BaSr₂SnS₄ in Cm, monoclinic / r2SCAN+rVV10 / net magnetic moment 0.0 μB/atom
AuCl in P42/ncm / r2SCAN / density 7.37 g/cm³ / energy above competing phases 9 meV/atom / cohesive energy 2.67 eV/atom; vs experimental value: AuCl (I41/amd): cohesive energy = 526 kJ/mol (heats of formation); AuCl (orthorhombic): density = 7.6 g/cm³ (298 K)
ScNbN₂ in C2/m, monoclinic, spin-restricted / r2SCAN / calculated band gap 0.0 eV
Li₂BaBiF₆ in Fm3̄m, cubic / r2SCAN / root-mean-square Fermi velocity 4.86 10⁵ m/s / plasma frequency along a 2.31 eV / plasma frequency along b 2.31 eV / plasma frequency along c 2.31 eV
Rb₂Te₂ in Pbam, orthorhombic / r2SCAN+rVV10 with independent particles and HSE06's gap, where absorption reaches 1 per μm (remark: by direct transitions alone, 0.59 eV above the indirect gap) / photon energy at which absorption reaches 1 per μm 2.23 eV
Sc4MgHfOs4 in P4/mmm / r2SCAN / density 10.51 g/cm³ / energy above competing phases 13 meV/atom / cohesive energy 6.11 eV/atom / states at Fermi level 0.59 per eV per atom
Ir₂B in P6₃/mmc, hexagonal / r2SCAN / lowest optical vibration at Γ 27 cm⁻¹ / highest vibration at Γ, without the longitudinal shift 664 cm⁻¹
PbSe4 in P212121, level: amset-hse06, length: 12, thickness: 3, oxide: 0.7, gates: 2, supply: 0.6, off: -8 / DEVSIM on a coarser mesh, from AMSET on HSE06's bands / on-current of the ring's n-type transistor 838 μA/μm / on-current of the ring's p-type transistor 671 μA/μm
GaSb-I / Boltzmann equation in r2SCAN+rVV10 / share of the lattice thermal conductivity that is tunnelling between modes at 300 K by the Boltzmann equation in r2SCAN 0.42 % / ratio of the best direction's lattice thermal conductivity to the worst's at 300 K by the Boltzmann equation in r2SCAN 1.00 / lattice thermal conductivity in its worst direction at 300 K by the Boltzmann equation in r2SCAN 37.93 W/(m K) / mean width of the phonons, as a share of their frequency, at 300 K by the Boltzmann equation in r2SCAN 0.48 % / mean lattice thermal conductivity in r2SCAN with dispersion forces at 300 K 37.93 W/(m K); vs experimental value: thermal conductivity = 0.35 W/(cm K) (zincblende, 300 K)
Bi₃Se₄ in R3̄m, rhombohedral, (0001) surface / r2SCAN+rVV10 / work function 4.7 eV
NdMoN3 in Pna21 / HSE06 (remark: 4f levels left out) / calculated least direct gap 1.91 eV
LuCu in Cmcm, orthorhombic / r2SCAN+rVV10 / width of the hyperbolic range of photon energy 0.00 eV / chroma C* 11 / lightness L* 83 / redness a* -3 / yellowness b* 10 / least plasma energy over polarisations 3.94 eV